HZnOF (space group Pnma, orthorhombic), +4.5% shear deformation between [100] and [010] / PET-OMat-S (machine-learned potential) / lowest Γ-point phonon frequency excluding acoustic modes (imaginary reported as negative): 55.83 cm⁻¹